Simulation summary

r²SCAN run on LiNi2S2 (P-3m1, no. 164) (remark: the magnetic order is undecided) finished: magnetic moment = 0.3 μ_B/atom
r2SCAN+rVV10 run on SmMoO4Br (C2/m) finished: formation energy = -2.7 eV per atom
r2SCAN+rVV10 run on La2MgAl7 (P-4m2, no. 115), (111) surface plane finished: surface formation energy = 1.1 J/m^2
DD-RSH-CAM with spin-orbit coupling run on orthorhombic distrontium silicide (Pnma, no. 62) finished: calculated bandgap difference (lowest direct − fundamental, DD-RSH-CAM) = 0.00 eV
r2SCAN+rVV10 run on Hg4CdTeSe4 (R3m, no. 160) finished: magnetic moment = 0.0 μ_B/atom
r2SCAN+rVV10 run on Au2TlSb2 (C2/m, no. 12), (100) surface plane finished: surface formation energy = 0.7 J/m^2
r²SCAN run on K3GeTe3 (C2/m, no. 12) finished: G = 9 GPa, modulus of elasticity = 23 GPa
r²SCAN run on Cd2Zn2Te3Se (Cmm2, no. 35) finished: magnetic moment = 0.0 μ_B/atom
r²SCAN run on ZnV2O4 (Fd-3m) finished: calculated band gap = 0.3 eV
the study of doping limits (r2SCAN, against HSE06's band edges) run on BeAl2GeN4 (I-42m, no. 121) finished: n-type dopability limit below the conduction-band minimum (CBM) = 1.41 eV, p-type dopability limit above the valence band edge = 2.18 eV
r²SCAN run on Hf3PbN (Cmcm, no. 63) finished: compression modulus = 121 GPa
HSE run on BaAg2O2 (I41/amd, no. 141) finished: magnetic moment = 0.0 μ_B/atom
r²SCAN run on double perovskite La2MgRhO6 finished: elongation of the Wulff shape = 1.03, particle flatness (Wulff model) = 1.03, weighted surface energy of the Wulff shape = 1.411 J/m^2, formation energy E_f of 5 nm NPs = -2.656 eV per atom, degree of sphericity of the equilibrium crystal habit = 0.94
r²SCAN run on RaSr2O3 (P-3m1, no. 164) finished: average volume per atom = 19 Å³/atom
optB86b-vdW run on HfTeSe (P3m1, no. 156) finished: density = 7.78 g/cm^3, energy above the convex hull of competing phases = 6 meV atom⁻¹, DOS(E_F) = 0.20 per eV per atom
r²SCAN run on Sc6Ru5In (Immm, no. 71) finished: density = 7.20 g/cm^3, energy above the convex hull of competing phases = -3 meV atom⁻¹, cohesive energy per atom = 5.44 eV per atom, DOS(E_F) = 0.37 per eV per atom
QSGW with the vertex run on ZnSnSbAs (Cc) finished: fundamental gap from vertex-corrected quasiparticle self-consistent GW = 0.55 eV, minimum vertical gap E_g,dir at the vertex-corrected QSGW level = 0.55 eV
r²SCAN run on rhombohedral tetraaluminium tricarbide (R-3m, no. 166) finished: compression modulus = 171 GPa [experiment: bulk modulus = 233 GPa]
optB86b-vdW run on ScSbS3 (P21/m, no. 11) finished: density = 3.77 g/cm^3, energy above the convex hull of competing phases = 43 meV atom⁻¹
the study of a defect (r2SCAN, against HSE06's band edges) run on scheelite-type scandium orthovanadate, Cu_Sc finished: defect formation energy for a midgap Fermi level, minimized over the allowed atomic chemical potentials = 1.76 eV
r2SCAN+rVV10 run on rubidium tribromoplumbate (RbPbBr3) (Pnma, no. 62) finished: formation energy = -1.5 eV per atom
r²SCAN run on Ti6As2O (C2/m) finished: average volume per atom = 15 Å³/atom
RPBE run on NiGeSb (P21/c, no. 14), (10-1) surface plane, ISPIN = 1 finished: vacuum work function = 4.4 eV
r2SCAN+rVV10 run on ordered Sn0.4Ge0.6Te (R3m, no. 160) finished: density = 6.26 g/cm^3, energy above the convex hull of competing phases = 28 meV atom⁻¹, cohesive energy per atom = 3.29 eV per atom
r²SCAN run on Zr4BN (P2/m, no. 10) finished: density = 6.14 g/cm^3, energy above the convex hull of competing phases = 88 meV atom⁻¹, cohesive energy per atom = 6.49 eV per atom, DOS(E_F) = 0.55 per eV per atom
r2SCAN+rVV10 run on ZrTi (Pm-3m), (110) surface finished: surface formation energy = 1.8 J/m^2
r2SCAN+rVV10 run on γ-magnesium dihydride, (010) surface plane finished: E_vac − E_CBM (semilocal DFT) = 2.17 eV, semilocal ionisation potential IP = E_vac − E_V = 6.42 eV
r²SCAN run on beta-elemental tantalum (P42/mnm, no. 136), Pr in dilute solid solution finished: heat of solution of praseodymium on the tantalum sublattice = 2.54 eV, ΔH_sol(Pr on Ta site) at saturation = 2.54 eV, relaxation volume of Pr on the Ta site = 9.2 Å³
r²SCAN run on TbNi4As2 (P42/mnm) finished: G = 70 GPa, modulus of elasticity = 183 GPa
r²SCAN run on Ba5Bi2O2 (P4/mmm) finished: average volume per atom = 34 Å³/atom
r²SCAN run on Hf2NbAl (Cmcm, no. 63) finished: average volume per atom = 19 Å³/atom
r²SCAN run on Ni2HfGe (Cmcm, no. 63), (112) surface plane, ISPIN = 1 finished: vacuum work function = 4.5 eV